Formula & Symmetry & Theory & Remark & Result \\
\hline
monoclinic zinc metasilicate (110) with a tetragonal Ba4As2O(001) overlayer & - & r2SCAN+rVV10 with HSE06 band edges & - & valence offset (film less substrate) 4.79 eV; conduction offset (film less substrate) 0.376 eV \\
zirconium nitride–zinc selenide (110) interface & - & r2SCAN & - & interface energy 1.05 J/m² \\
iridium(100)/gallium selenide monolayer junction & - & r2SCAN+rVV10 & - & unrelaxed work of separation 1.19 J/m²; spacing 2.33 Å; work function of the contact 5.74 eV; change of vacuum level on adding the sheet -1.35 eV \\
gallium antimonide/In0.75Al0.25As0.5Sb0.5 heterojunction grown on GaSb(001) & - & HSE06 + spin-orbit coupling & - & electron barrier from the first layer into the second -0.320 eV; hole barrier from the first layer into the second 0.288 eV; calculated first layer's gap 0.589 eV; calculated second layer's gap 0.558 eV \\
rhombohedral La2GeI2(0001) with a cubic potassium hexachloropalladate(IV) (111) overlayer & - & r2SCAN+rVV10 with HSE06 band edges & - & valence offset (film less substrate) -1.71 eV; conduction offset (film less substrate) -0.207 eV \\
Ca on GaSb(001) & - & r2SCAN with HSE06 band edges & this method failed a lab check: a barrier's change between two contacts on one III–V crystal; this method failed a lab check: a barrier's change between two nitrides or other such compounds on Si or Ge & electron barrier -0.211 eV; hole barrier 0.748 eV \\
B2 LiTl(111)/rhombohedral gallium oxide (0001) & - & r2SCAN+rVV10 & - & shortest distance across 1.93 Å; interface dipole -1.66 eV \\
zirconia(101) (tetragonal zirconia type)–rhodium(111) interface & - & r2SCAN+rVV10 & this method failed a lab check: a work of adhesion's change between two substrates & work of separation 1.56 J/m²; work of adhesion (at most twice the metal's surface energy) 1.56 J/m²; contact angle 115 degrees \\
Bi(0001) on Sc2O3(110) (bixbyite structure) & - & r2SCAN+rVV10 & - & spacing 2.55 Å \\
cubic potassium zinc fluoride (110) with a triclinic HZO(101) [baddeleyite (-101)] overlayer & - & r2SCAN+rVV10 with HSE06 band edges & - & valence offset (film less substrate) 1.01 eV; conduction offset (film less substrate) 0.00267 eV \\
hexagonal ruthenium(10-10) on top of B3 aluminum antimonide (110) & - & r2SCAN+rVV10 with HSE06 band edges & this method failed a lab check: a barrier's change between two metals on one substrate & electron barrier 0.811 eV; hole barrier 0.744 eV \\
cubic Cd4TeS3 & P-43m & r2SCAN, for its lowest face & - & surface energy 0.36 J/m² \\